formula, space group, method, result
LiYbAs, #62, r2SCAN, interband ε2 (3 eV) 6.7; interband ε2 (5 eV) 11
MoB2, #194, r2SCAN, interband ε2 (3 eV) 16; interband ε2 (5 eV) 9.8
La2Pd5Zn12, #166, r2SCAN, interband ε2 (0.5 eV) 119; interband ε2 (0.75 eV) 69; interband ε2 (1 eV) 46; interband ε2 (1.25 eV) 39; interband ε2 (1.5 eV) 23; interband ε2 (2 eV) 14
Pd3Ag2Au3, #71, r2SCAN, interband ε2 (0.5 eV) 45; interband ε2 (0.75 eV) 46; interband ε2 (1 eV) 37; interband ε2 (1.25 eV) 24; interband ε2 (1.5 eV) 20; interband ε2 (2 eV) 15
V2Fe3Zn, #123, r2SCAN, interband ε2 (3 eV) 20; interband ε2 (5 eV) 9.1
ScPd5Au2, #55, r2SCAN, interband ε2 (3 eV) 15; interband ε2 (5 eV) 5.7
Y3NiPd2In3, P-62m, r2SCAN, interband ε2 (0.5 eV) 34; interband ε2 (0.75 eV) 29; interband ε2 (1 eV) 33; interband ε2 (1.25 eV) 27; interband ε2 (1.5 eV) 18; interband ε2 (2 eV) 18
PdAu4Zn, C2/m, r2SCAN, interband ε2 (3 eV) 9.3; interband ε2 (5 eV) 5.3
Y2Ir5GeB2, P4/mbm, r2SCAN, interband ε2 (3 eV) 16; interband ε2 (5 eV) 11
TaCo2Rh, #123, r2SCAN, interband ε2 (0.5 eV) 25; interband ε2 (0.75 eV) 18; interband ε2 (1 eV) 14; interband ε2 (1.25 eV) 20; interband ε2 (1.5 eV) 29; interband ε2 (2 eV) 45
LaCu2In, #225, r2SCAN, interband ε2 (3 eV) 7.4; interband ε2 (5 eV) 8.9
Ta2V2C3, #12, r2SCAN, interband ε2 (0.5 eV) 53; interband ε2 (0.75 eV) 37; interband ε2 (1 eV) 27; interband ε2 (1.25 eV) 23; interband ε2 (1.5 eV) 21; interband ε2 (2 eV) 21
NbNiCu, #71, r2SCAN, interband ε2 (0.5 eV) 49; interband ε2 (0.75 eV) 31; interband ε2 (1 eV) 26; interband ε2 (1.25 eV) 29; interband ε2 (1.5 eV) 36; interband ε2 (2 eV) 24
ScSi, #63, r2SCAN, interband ε2 (3 eV) 14; interband ε2 (5 eV) 11
BaPd3P2, C2/m, r2SCAN, interband ε2 (0.5 eV) 67; interband ε2 (0.75 eV) 43; interband ε2 (1 eV) 30; interband ε2 (1.25 eV) 21; interband ε2 (1.5 eV) 15; interband ε2 (2 eV) 9.8
BaZn3Sb3, R-3, r2SCAN+rVV10, interband ε2 (3 eV) 12; interband ε2 (5 eV) 10
MgHf5Pd6, #71, r2SCAN, interband ε2 (3 eV) 6.4; interband ε2 (5 eV) 13
Mg2IrZn6, #136, r2SCAN, interband ε2 (3 eV) 16; interband ε2 (5 eV) 5.2
GaGeTe3, #36, r2SCAN+rVV10, interband ε2 (0.5 eV) 13; interband ε2 (0.75 eV) 11; interband ε2 (1 eV) 11; interband ε2 (1.25 eV) 9.8; interband ε2 (1.5 eV) 6.4; interband ε2 (2 eV) 8.2
ScHfZnAl, #99, r2SCAN, interband ε2 (3 eV) 14; interband ε2 (5 eV) 6.1
Ca2InBiSb, #11, r2SCAN+rVV10, interband ε2 (0.5 eV) 35; interband ε2 (0.75 eV) 20; interband ε2 (1 eV) 12; interband ε2 (1.25 eV) 8.9; interband ε2 (1.5 eV) 7.4; interband ε2 (2 eV) 8.6
Pd3Cu3Ag, #176, r2SCAN, interband ε2 (3 eV) 11; interband ε2 (5 eV) 5.4
ScNi8, I4/mmm, r2SCAN, interband ε2 (0.5 eV) 88; interband ε2 (0.75 eV) 55; interband ε2 (1 eV) 44; interband ε2 (1.25 eV) 35; interband ε2 (1.5 eV) 33; interband ε2 (2 eV) 23
EuAgTiO4, #57, r2SCAN, interband ε2 (3 eV) 1.0; interband ε2 (5 eV) 4.9
Sc2NiZn, #123, r2SCAN, interband ε2 (3 eV) 11; interband ε2 (5 eV) 7.2
CuGaTiTe3, #11, r2SCAN+rVV10, interband ε2 (3 eV) 14; interband ε2 (5 eV) 9.4
Sr3Au4Ga2, #12, r2SCAN, interband ε2 (3 eV) 8.1; interband ε2 (5 eV) 5.4
BaIn2Ga2, I4/mmm, r2SCAN, interband ε2 (3 eV) 17; interband ε2 (5 eV) 4.6
Li3Ni3Sn2, #160, r2SCAN, interband ε2 (3 eV) 7.1; interband ε2 (5 eV) 5.6
NiAs-type TiS, -, r2SCAN, interband ε2 (0.5 eV) 75; interband ε2 (0.75 eV) 51; interband ε2 (1 eV) 35; interband ε2 (1.25 eV) 29; interband ε2 (1.5 eV) 25; interband ε2 (2 eV) 18
La2Pt3ZnGa4, P-4m2, r2SCAN, interband ε2 (3 eV) 7.3; interband ε2 (5 eV) 8.2
Ti2W2Mn, #139, r2SCAN, interband ε2 (3 eV) 19; interband ε2 (5 eV) 16